First-principles data

HSE06+D3(BJ)//r²SCAN+rVV10 gives a cluster of 2 Cu atoms on Si(100)-(2×1) whose dimers each bear one NH2 group and one H atom, with the NH2 groups confined to one side of the row (lowest-energy structure found, unreacted with the surface) (remark: the same calculation in r2SCAN+rVV10 missed its lab check; an atom lies within the surface; may include a change of the surface itself; includes the cost of raising sunken adatoms to the surface; a much lower form may have been missed; rests on an intact structure that is metastable against reacting with the surface) a binding energy per atom against isolated adatoms (positive if bound) of 0.46 eV and an energy to detach one atom as an isolated adatom of 0.93 eV.
DFT (PBEsol) predicts that Sb_6 cluster on monolayer WSe2 (lowest-energy structure found, unreacted with the surface) (remark: the same calculation in r2SCAN+rVV10 missed its lab check) has a binding energy per atom against isolated adatoms (positive if bound) of 2.41 eV, an energy to detach one atom as an isolated adatom of 2.96 eV, a binding energy per atom against free atoms (positive if bound) of 2.65 eV, an energy to split into adsorbed clusters of 4 and 2 atoms of 1.47 eV and an energy to split into adsorbed clusters of 3 and 3 atoms of 2.86 eV.
DFT (PBEsol) predicts that a 6-atom Mo cluster on bare β-Mo2N(001) (lowest form found, unreacted with the surface) (remark: the same calculation in r2SCAN+rVV10 missed its lab check) has a binding energy per atom against isolated adatoms (positive if bound) of 0.92 eV, an energy to detach one atom as an isolated adatom of 1.38 eV, an energy per atom relative to the bulk metal of 1.33 eV and a binding energy per atom against free atoms (positive if bound) of 5.79 eV.
r²SCAN+rVV10 predicts that 6-atom Ag cluster on the Mo(110) surface (lowest-energy structure found, unreacted with the surface) (remark: this method missed its lab check) has a binding energy per atom against isolated adatoms (positive if bound) of 0.19 eV, an energy to detach one atom as an isolated adatom of 0.30 eV, an energy per atom relative to the bulk metal of -0.09 eV, a binding energy per atom against free atoms (positive if bound) of 3.26 eV, an energy to split into adsorbed clusters of 4 and 2 atoms of 0.46 eV and an energy to split into adsorbed clusters of 3 and 3 atoms of 0.50 eV.
RPBE gives 3-atom Ru cluster on the W(110) surface (lowest-energy structure found, unreacted with the surface) (remark: the same calculation in r2SCAN+rVV10 missed its lab check) a binding energy per atom against isolated adatoms (positive if bound) of -0.01 eV, an energy to detach one atom as an isolated adatom of 0.13 eV, an energy per atom relative to the bulk metal of -0.14 eV and a binding energy per atom against free atoms (positive if bound) of 6.12 eV.
HSE06+D3(BJ)//r²SCAN+rVV10 predicts that a 2-atom Mo cluster on β-Si3N4(10-10) with 4.5 NH2 and 4.5 NH per nm² (lowest form found, unreacted with the surface) (remark: the same calculation in r2SCAN+rVV10 missed its lab check; may include a change of the surface itself; rests on an intact structure that is metastable against reacting with the surface) has a binding energy per atom against isolated adatoms (positive if bound) of 1.37 eV and an energy to detach one atom as an isolated adatom of 2.74 eV.
rev-vdW-DF2 predicts that a 5-atom rhodium cluster adsorbed on the α-cristobalite SiO2(101) surface bearing 2.4 trimethylsiloxy and 2.4 OH groups per nm² (lowest-energy structure found, unreacted with the surface) (remark: the same calculation in r2SCAN+rVV10 missed its lab check; an atom lies within the surface; may include a change of the surface itself; rests on an intact structure that is metastable against reacting with the surface) has a binding energy per atom against isolated adatoms (positive if bound) of 1.53 eV and an energy to detach one atom as an isolated adatom of 2.13 eV.
DFT (PBEsol) predicts that a 3-atom Pt cluster on a free monolayer of MoS2, with one top S in 16 missing (lowest form found, unreacted with the surface) (remark: the same calculation in r2SCAN+rVV10 missed its lab check; each separated part has a vacancy of its own) has a binding energy per atom against isolated adatoms (positive if bound) of -1.03 eV and an energy to detach one atom as an isolated adatom of -0.76 eV.
r²SCAN+rVV10 gives 5-atom Ru cluster on the Pt(111) surface (lowest-energy structure found, unreacted with the surface) (remark: this method missed its lab check; includes a change of the slab's own moment; the program warned about an electronic state) a binding energy per atom against isolated adatoms (positive if bound) of 0.51 eV and an energy to detach one atom as an isolated adatom of 0.91 eV.
r²SCAN+rVV10 predicts that a 2-atom In cluster on bare MgO(100) (lowest form found, unreacted with the surface) (remark: this method missed its lab check) has a binding energy per atom against isolated adatoms (positive if bound) of 0.63 eV, an energy to detach one atom as an isolated adatom of 1.26 eV and a binding energy per atom against free atoms (positive if bound) of 1.52 eV.
HSE06+D3(BJ)//r²SCAN+rVV10 predicts that a cluster of 2 Ag atoms on adsorbate-free Ge(100) in the p(2×2) buckled-dimer reconstruction (lowest-energy structure found, unreacted with the surface) (remark: the same calculation in r2SCAN+rVV10 missed its lab check; may include a change of the surface itself) has a binding energy per atom against isolated adatoms (positive if bound) of 0.29 eV and an energy to detach one atom as an isolated adatom of 0.57 eV.
HSE06+D3(BJ)//r²SCAN+rVV10 gives Cu_2 cluster on the clean α-Al2O3(0001) surface (lowest-energy structure found, unreacted with the surface) (remark: the same calculation in r2SCAN+rVV10 missed its lab check; the flat form isn't level) a binding energy per atom against isolated adatoms (positive if bound) of 1.06 eV, an energy to detach one atom as an isolated adatom of 2.12 eV and a binding energy per atom against free atoms (positive if bound) of 2.12 eV.
DFT (PBEsol) predicts that a 6-atom molybdenum nucleus on the clean AlN(10-10) surface (lowest-energy structure found, unreacted with the surface) (remark: the same calculation in r2SCAN+rVV10 missed its lab check; a larger cell may hold a lower, longer shape; the flat form isn't level) has a binding energy per atom against isolated adatoms (positive if bound) of 2.24 eV, an energy to detach one atom as an isolated adatom of 3.09 eV, an energy per atom relative to the bulk metal of 1.94 eV, a binding energy per atom against free atoms (positive if bound) of 5.18 eV, an energy to split into adsorbed clusters of 4 and 2 atoms of 3.08 eV and an energy to split into adsorbed clusters of 3 and 3 atoms of 3.25 eV.
DFT (PBEsol) predicts that a 2-atom Cu cluster on bare bixbyite In2O3(111) (lowest-energy structure found, unreacted with the surface) (remark: the same calculation in r2SCAN+rVV10 missed its lab check; rests on an intact structure that is metastable against reacting with the surface) has a binding energy per atom against isolated adatoms (positive if bound) of -0.34 eV, an energy to detach one atom as an isolated adatom of -0.68 eV, an energy per atom relative to the bulk metal of 1.39 eV and a binding energy per atom against free atoms (positive if bound) of 2.69 eV.
rev-vdW-DF2 predicts that graphene with an adsorbed Ti_3 cluster (lowest-energy structure found, unreacted with the surface) (remark: the same calculation in r2SCAN+rVV10 missed its lab check) has a binding energy per atom against isolated adatoms (positive if bound) of 1.37 eV, an energy to detach one atom as an isolated adatom of 2.20 eV, an energy per atom relative to the bulk metal of 2.24 eV and a binding energy per atom against free atoms (positive if bound) of 3.14 eV.
DFT (PBEsol) gives 2-atom Mo cluster on the Ti(0001) surface (lowest-energy structure found, unreacted with the surface) (remark: the same calculation in r2SCAN+rVV10 missed its lab check; includes a change of the slab's own moment; the program warned about an electronic state; the slab's magnetism may be an artefact) a binding energy per atom against isolated adatoms (positive if bound) of 0.29 eV, an energy to detach one atom as an isolated adatom of 0.58 eV, an energy per atom relative to the bulk metal of 1.23 eV and a binding energy per atom against free atoms (positive if bound) of 5.89 eV.